DFT results

wurtzite gallium(III) nitride, Mn–N defect pair (Mn(Ga)–N(i)), charge +1, spin 2, about Cs symmetry, nucleus: Ga with 4 N at 1.90 to 2.01 Å, 3.44 Å from the atom with the most spin, mean of 2 alike | DD-PBE0 on HSE06 geometries (remark: a state with opposed spins is lower; not HSE06's ground state; the isotropic part lacks core polarization) | Fermi contact term for ⁶⁹Ga 16.4 MHz | anisotropic part (A∥ − a_iso)/2 of the ⁶⁹Ga hyperfine interaction 5.32 MHz